Simulation summary

[r2SCAN+U] CaCo3(P2O7)2 (#14): elastic shear modulus = 51 GPa, Young's modulus E = 132 GPa